Ba2Zn2O2TeSe (P3m1, no. 156) by r²SCAN → electron density of states mass 0.32 m_e, effective density of conduction states at 300 K 4.6e+18 per cm³, distance to the next conduction band 1.32 eV, hole mass 0.73 m_e, hole density of states mass 2.1 m_e, effective density of valence states at 300 K 7.8e+19 per cm³
LaAu2(SO4)4 (C2/m, no. 12) by r²SCAN → electron density of states mass 13 m_e, effective density of conduction states at 300 K 1.1e+21 per cm³, distance to the next conduction band of its spin 0.16 eV, distance to the conduction bottom of the other spin 0.00 eV, hole mass 7.1 m_e, hole density of states mass 3.7 m_e
CaFe2O4-type BaLa2O4 by r²SCAN → electron density of states mass 0.92 m_e, effective density of conduction states at 300 K 2.2e+19 per cm³, distance to the next conduction band 0.25 eV, hole mass 4.2 m_e, hole density of states mass 7.4 m_e, effective density of valence states at 300 K 5.1e+20 per cm³
K2Na2CeO4 (C2/m, no. 12) by r²SCAN → electron density of states mass 20 m_e, effective density of conduction states at 300 K 2.3e+21 per cm³, distance to the next conduction band 0.12 eV, hole mass 9.7 m_e, hole density of states mass 19 m_e, effective density of valence states at 300 K 2.1e+21 per cm³
Sr2AuP (P21/m) by r²SCAN+rVV10 → electron density of states mass 0.91 m_e, effective density of conduction states at 300 K 2.2e+19 per cm³, distance to the next conduction band 0.33 eV, hole mass 0.90 m_e, hole density of states mass 1.4 m_e, effective density of valence states at 300 K 4.4e+19 per cm³
CdIr2O6 (P-31m, no. 162) by r²SCAN → electron density of states mass 9.9 m_e, effective density of conduction states at 300 K 7.8e+20 per cm³, distance to the next conduction band of its spin 0.00 eV, hole mass 2.2 m_e, hole density of states mass 5.3 m_e, effective density of valence states at 300 K 3.1e+20 per cm³
zirconium diselenide (ZrSe2) (P6_3mc, no. 186) by r²SCAN+rVV10 → electron density of states mass 4.5 m_e, effective density of conduction states at 300 K 2.4e+20 per cm³, distance to the next conduction band 0.00 eV, hole mass 0.56 m_e, hole density of states mass 1.9 m_e, effective density of valence states at 300 K 6.4e+19 per cm³
Mn3OF8 (P-1) by r²SCAN+U → electron density of states mass 3.0 m_e, effective density of conduction states at 300 K 1.3e+20 per cm³, distance to the next conduction band of its spin 0.33 eV, distance to the conduction bottom of the other spin 1.94 eV, hole mass 7.6 m_e, hole density of states mass 4.7 m_e